1. crystalline silicon (Fd-3m) doped to 1.5×10²¹ cm⁻³ with substitutional arsenic (3.12 atomic percent), periodic dopants in charge state q = 0, undoped lattice parameters from r2SCAN, w/o SOC: TASK on r2SCAN geometries (remark: not checked against measurements) E_V(doped) − E_V(undoped) with the host cores aligned -0.109 eV, retained spectral weight at the valence band maximum (VBM) 98 %, projection of the VBM state onto As 3.2 %, doping-induced conduction band edge shift (aligned at the host cores) -0.140 eV, conduction-band-edge spectral weight after doping 91 %, As character of the CBM 7.5 %
2. gallium mononitride (GaN) in F4̄3m, three-layer twin on (111), upper and lower faces combined: HSE06 on r2SCAN geometries fault-induced potential step ΔV (electron potential energy), crossing towards the cation face 0.191 eV